DFT results

When intermetallic W2IrCu in No. 65 is calculated with HISS, the electronic density of states near the Fermi level (within about 0.2 eV) is 0.415 states/eV per atom.
When Ca2LaO2 (calcium lanthanum oxide) in No. 166 is calculated with r2SCAN+D3(BJ), the electronic density of states near the Fermi level (within about 0.2 eV) is 0.394 states/eV per atom.
When CGe3 in No. 166 is calculated with GGA-PBEsol, the electronic density of states near the Fermi level (within about 0.2 eV) is 0.113 states/eV per atom.
When Lu2SeSi in No. 166 is calculated with r2SCAN+D3(BJ)-ATM, the electronic density of states near the Fermi level (within about 0.2 eV) is 0.167 states/eV per atom and the mean Fermi speed is 5.749 10⁵ m/s.
When SrNiCuSi in R3m is calculated with SCAN, the electronic density of states near the Fermi level (within about 0.2 eV) is 0.410 states/eV per atom and the mean Fermi speed is 6.082 10⁵ m/s.
When intermetallic RhPt2Ga2 in No. 164 is calculated with GGA-PBEsol, the electronic density of states near the Fermi level (within about 0.2 eV) is 0.218 states/eV per atom, the G_Hill is 66.89 GPa, the aggregate Young's modulus Y (VRH) is 179.7 GPa, the elastic stiffness c11 is 285.5 GPa, the elastic stiffness c12 is 145.8 GPa and the elastic stiffness c13 is 141.0 GPa.
We ran HISS on RuAl in P213 and found that its electronic density of states near the Fermi level (within about 0.2 eV) is 0.491 states/eV per atom.
We ran HSE06 on Zr4InB2S in P-6m2 and found that its electronic density of states near the Fermi level (within about 0.2 eV) is 0.365 states/eV per atom.